Calculated properties

Formula, Space group, System, Theory, Remark, Result
B27 SiTi, -, "(001) slab, 5.0 Å thick", rev-vdW-DF2, doubtful: it includes the strain energy of another functional's geometry, surface energy σ 2.63 J/m²
HfTi2C3 (hafnium titanium carbide), "P-3m1, trigonal", "(10-10) slab, 10.9 Å thick", DFT-r2SCAN, -, WF 4.04 eV
Mg-Co compound MgCo2, "P6_3/mmc, hexagonal", "(10-10) slab, 4.1 Å thick", PET-OMat-S (machine-learned potential), -, surface energy σ 1.60 J/m²
GaAl5As2P4, Pm, -, DFT-PBE, doubtful, me* 0.34 m_e
BGaP2, "P3m1, trigonal", "(11-20) slab, 7.0 Å thick", DFT-PBEsol, -, mean NN distance 2.028 Å; slab thickness between the outermost nuclei 6.035 Å; min. internuclear distance 1.899 Å
Mo2Se3Te5V2, "Pm, monoclinic", -, PET-OMat-S (machine-learned potential), doubtful: it includes the strain energy of another functional's geometry, formation energy per atom -0.36 eV per atom
SnSi7, P-43m, -, DFT-PBEsol, -, formation energy per atom 0.08 eV per atom
ordered Sn0.5Ge0.25Si0.25, "R3m, rhombohedral", "(11-20) slab, 4.3 Å slab, dangling bonds saturated with H", DFT-PBE, -, calculated smallest direct gap 1.955 eV
MnP-type CrP, "Pnma, orthorhombic", "(001) slab, 11.8 Å thick", DFT-r2SCAN, doubtful, WF 4.90 eV
ordered GaAs0.8Sb0.2, "R3m, rhombohedral", -, SevenNet-0 (machine-learned potential), -, cell volume per atom 24.9 Å³ per atom
IrPdGe (iridium palladium germanide), "P4/nmm, tetragonal", "In dopant on a Pd site, 1 of 8 replaced", PET-OMat-S (machine-learned potential), -, substitutional energy -0.09 eV
Bi2TiWO8 (bismuth titanium tungsten oxide), "C2, monoclinic", -, DFT-PBE, -, lattice parameter along the a axis 7.118 Å; lattice parameter b 11.45 Å; cell length c 5.048 Å; cell angle beta (conventional cell) 129.2 degrees
YScGaN3 (yttrium scandium gallium nitride), "P3m1, trigonal", "C dopant on a N site (next to 3 Ga and 3 Sc), 1 of 12 replaced", mBJ, doubtful, total spin magnetic moment of the cell 1 μ_B
AsGaInSb, "R3m, rhombohedral", "(11-20) slab, 8.8 Å thick", PBEsol+D3, -, calculated smallest direct gap 0.768 eV
ordered Hf0.5Zr0.5O2, "Pmmn, orthorhombic", "(100) slab, 5.4 Å thick", DFT-PBE, -, calculated VBM–CBM gap 2.61 eV
GaBi, -, "(110) film, about 13 Å thick, with Sb for the outermost Bi", DFT-PBEsol, doubtful, WF 4.31 eV